r2SCAN predicts that orthorhombic TiCoAs [Pnma] has an elastic constant C11 of 303 GPa, an elastic constant C12 of 131 GPa, an elastic constant C13 of 122 GPa, an elastic constant C22 of 308 GPa, an elastic constant C23 of 146 GPa and an elastic constant C33 of 344 GPa.
r2SCAN predicts that C15b-type YbCu4In has an elastic constant C11 of 160 GPa, an elastic constant C12 of 82.0 GPa and an elastic constant C44 of 59.1 GPa.